When the Cu–Zn complex (Cu_{i}–Zn_{Si}) in silicon (Si) (charge -1, atom: Si with 3 Si at 2.34 to 2.36 Å, 1 Zn at 2.43 Å and 1 Cu at 2.57 Å, 2.4 Å from the defect) is calculated with HSE06 ΔSCF on r2SCAN geometries (remark: such values missed their lab check; one k-point can split like atoms by about 0.3 eV; the frozen core may make Si's shifts 10 to 20% too large), the Si 2p BE shift vs. pristine crystal is -0.78 eV. When titanium-doped R3m InGaZnO4 with a dopant concentration of 1.4×10²¹ cm⁻³ (11.1% of the indium sites) (crystal with Ga and Zn in separate layers, periodic array of neutral dopants, at the undoped r2SCAN lattice, no spin-orbit coupling) is calculated with HSE06 on r2SCAN geometries (remark: not checked against measurements), the calculated mean energy of the majority-spin Ti d level in the gap (above the valence band edge) is 2.93 eV, the calculated bottom of the majority-spin Ti d level in the gap (above the valence band edge) is 2.92 eV, the calculated top of the majority-spin Ti d level in the gap (above the valence band edge) is 2.94 eV, the filling of the majority-spin Ti d level in the gap is 100 % and the share on Ti of the majority-spin Ti d level in the gap is 87 %. We ran LAK on r2SCAN geometries on an O atom (bonded to 3 Ga; 3.10 Å from the defect) at interstitial H (charge +1; as a hydroxyl; nearest metals Ga at 2.4 Å, Zn at 2.4 Å, Ga at 2.6 Å, Ga at 3.1 Å and Ga at 3.2 Å) in amorphous Ga-Zn oxide (Ga:Zn = 5:1) (remark: such values missed their lab check; a learned potential made the glass) and found that its ¹⁷O quadrupolar coupling constant C_Q is 5.31 MHz. We ran r2SCAN on r2SCAN+rVV10 geometries on a surface N atom (bonded to 3 Al, and to Hf of the adsorbate; level with the adsorbate-free surface's top heavy atom; one of 2 alike) beside intact adsorbed HfCl4 on bare AlN(10-10) (coverage 1.08 per nm²) and found that its ground-state Bader charge of N is -2.13 e and its atoms-in-molecules (AIM) charge on N with the core vacancy present and its charge counted is -1.64 e. We ran transition-state theory on optB88-vdW//r2SCAN+rVV10 on the reaction O-[C6H15Si]* + MoO2Cl2 → O-MoOCl2(O[C6H15Si])* at a full inhibitor layer of butyl(dimethylamino)dimethylsilane (bound by SiMe2(nBu)(NMe2) + H* → SiC6H15* + C2H7N; 2.1 per nm²), less one molecule per cell, on amorphous SiO2 with 4.1 OH/nm² (1.45 nm² cell, gas at 10 Pa) (remark: not checked against measurements; an unconfirmed saddle; one patch of a glass that a learned potential made; the product can fall back, so it assumes a further step that takes 1 s; the slab has a lower form; with estimated vibrations) and found that its lg(r_net / s⁻¹) per site, competing pathways excluded, T = 250 °C is -8.2, its lg(r_net / s⁻¹) per site, competing pathways excluded, T = 400 °C is -9.1 and its lg(r_net / s⁻¹) per site, competing pathways excluded, T = 550 °C is -10.0. We ran HISS on interstitial oxygen in amorphous indium gallium zinc oxide (In:Ga:Zn = 1:1:2) (at a site where it rests at charge 0 as a peroxide ion, with O bonded to In at 2.17 Å, Zn at 2.25 Å, In at 2.31 Å, and O bonded to Zn at 1.95 Å, In at 2.12 Å, Fermi level at the conduction band minimum, against ½O2) (remark: a learned potential made the glass; not checked against measurements, and a related check on crystals missed; one site in one model) and found that its ΔE_f (charge 0) is 0.94 eV and its ΔE_f (charge -2) is -2.38 eV. We ran HSE06-D3//r2SCAN+rVV10 on Ta(NMe2)5 adsorbed on fluorinated monoclinic HfO2(-111), with 18.3 F per nm² (coverage 0.76 per nm², intact) (remark: not checked against measurements; the surface is metastable, as it has a lower form; a bond of the surface opens) and found that its adsorption energy (negative if bound) is -2.24 eV. When an O atom (bonded to 3 In; to 4 In without the defect; 1.74 Å from the defect) at an O vacancy (charge +2; the missing O was bonded to 3 In; nearest metals In at 2.2 Å, In at 2.2 Å, In at 2.7 Å, In at 3.4 Å and In at 3.6 Å) in amorphous 3:1:1 indium-gallium-zinc oxide is calculated with HSE06 on r2SCAN geometries (remark: such values missed their lab check; a learned potential made the glass; includes a lasting rearrangement of the glass), the ¹⁷O quadrupolar coupling constant C_Q is 6.45 MHz. We ran r2SCAN on r2SCAN+rVV10 geometries on one H2O molecule in a-Y2O3 (remark: not checked against measurements; a learned potential made the glass; for the intact gas, which may also react with the glass) and found that its solution energy E_sol at the lowest-energy site (gas-phase reference, negative = bound, median over 5 simulation cells) is -0.86 eV. We ran r2SCAN + Boltzmann transport with electron-phonon scattering on NbO in Pm-3m (remark: this method missed its lab check on Hall coefficients for a constant mean free path) and found that its ordinary R_H at 295 K (low-field limit, negative if electron-like) is 3.67 ×10⁻¹⁰ m³/C and its μ_Hall (T = 295 K, e-ph scattering only) is 20 cm² V⁻¹ s⁻¹. We ran rev-vdW-DF2 on an adlayer of atomic F on Ru(0001) (1.02 nm² cell) and found that its work function of the adsorbate-covered surface at 15.7 per nm² is 8.29 eV, its mean Bader charge per adsorbate at 15.7 per nm² is -0.49 e, its work function of the adsorbate-covered surface at 19.6 per nm² is 8.19 eV and its mean Bader charge per adsorbate at 19.6 per nm² is -0.47 e. We ran ωB97M(2)//PBE0-D3(BJ) on the gas-phase reaction SiH3(NHEt) → SiH4 + HN=CHMe (remark: not checked against measurements) and found that its enthalpy of activation, ΔH‡, at T = 298 K for one step is 321.6 kJ/mol. When Li2AuGa in F-43m is calculated with PBEsol (remark: not checked against measurements), the ρλ at constant λ is 8.86 ×10⁻¹⁶ Ω m². We ran ωB97M-V//ωB97X-D3(BJ) on the gas-phase dissociation Te(iPr) → Te + iPr (remark: not checked against measurements; a structure keeps a stray imaginary mode) and found that its BDE at 0 K is 2.06 eV. When single W atom on freestanding 1H-WSe2 monolayer with two adjacent Se column vacancies (four Se atoms missing) (at the transition state for passing through) is calculated with r2SCAN+rVV10, the energy required to deform the sheet is 2.85 eV. When CH3CHCH2(a) → CH3CHCH(a) + H(a) on the Si-terminated (112) face of the tetragonal polymorph of WSi2 is calculated with rev-vdW-DF2 (remark: this method missed its lab check), the activation energy from the adsorbed reactant is 1.11 eV and the E_TS − E(gas-phase reactant) is -0.23 eV.